Calculations on a-Zr0.58Ti0.3Si0.12O2 with r²SCAN+rVV10 (remark: a learned potential made the glass) yield a harmonic specific heat at 100 K of 0.194 J/g·K, a harmonic specific heat at 150 K of 0.312 J/g·K, a harmonic specific heat at 200 K of 0.406 J/g·K, a harmonic specific heat at 250 K of 0.476 J/g·K, a harmonic specific heat at 300 K of 0.529 J/g·K and a harmonic specific heat at 400 K of 0.597 J/g·K.
With r²SCAN+rVV10, we obtain for amorphous Ga38Bi36Te26 oxide (remark: a learned potential made the glass; this method failed its lab check; its conductivities tend to be low) an AF thermal conductivity at 300 K of 0.520 W m-1 K-1 and a heat diffusivity at 300 K of 0.245 mm²/s.